With r²SCAN, we obtain for MgAgGa₂ (P4/mmm) an incompressibility of 70 GPa.
Calculations on Ca2Ni3Rh (R-3m) with r²SCAN yield an incompressibility of 111 GPa.
With r²SCAN, we obtain for In₁₁S₁₆ (P4̄m2) an incompressibility of 53 GPa.
Calculations on YMgAg4 (C2/m) with r²SCAN yield an incompressibility of 78 GPa.
Calculations on TiNi₂Si₂ (I4/mmm) with r²SCAN yield an incompressibility of 178 GPa.
With r²SCAN, we obtain for Y₅ZnS₄ (I4/m) an incompressibility of 84 GPa.
With r2SCAN+U, we obtain for NiCoCrO₄ (P4₁22) an incompressibility of 206 GPa.
Calculations on CuPSe₃ (P4₂/mnm) with r²SCAN yield an incompressibility of 25 GPa.
With r²SCAN, we obtain for Ca2Zn4InGe3 (P-4m2) an incompressibility of 66 GPa.
Calculations on Mg6Pd5In (Immm) with r²SCAN yield an incompressibility of 92 GPa.
With r2SCAN+rVV10, we obtain for DyAgTe₂ (P4̄2₁m) an incompressibility of 48 GPa.
With r2SCAN+U, we obtain for Rb₂CoF₆ (Fm3̄m) an incompressibility of 22 GPa.
Calculations on Y2Ni3Rh (R-3m) with r²SCAN yield an incompressibility of 138 GPa.
With r2SCAN+rVV10, we obtain for Y₆MnBi₂ (P6̄2m) an incompressibility of 56 GPa.
With r2SCAN+U, we obtain for K2Zn4Mn2Si4O15 (Imm2) an incompressibility of 105 GPa.
With r2SCAN+rVV10, we obtain for C₉H₁₅BN₈ (P1̄) an incompressibility of 13 GPa.
With r2SCAN+rVV10, we obtain for CrPS₄ (C2/m) an incompressibility of 32 GPa.
Calculations on La2Mg4CoRh (Amm2) with r²SCAN yield an incompressibility of 51 GPa.
Calculations on Mn₂Co₂Ir₂GaSi (P4̄m2) with r²SCAN yield an incompressibility of 222 GPa.
With r²SCAN, we obtain for TaRhIrCu (F4̄3m) an incompressibility of 266 GPa.
Calculations on SrAl2TeO6 (C2/c) with r²SCAN yield an incompressibility of 76 GPa.
With r²SCAN, we obtain for Ba₂ZnGa₃Ge₄ (P4̄m2) an incompressibility of 57 GPa.
Calculations on CaRhPdGa₂ (I4̄m2) with r²SCAN yield an incompressibility of 96 GPa.
With r2SCAN+rVV10, we obtain for C₈H₁₀Ag₂N₆O₄S (C2/c) an incompressibility of 28 GPa.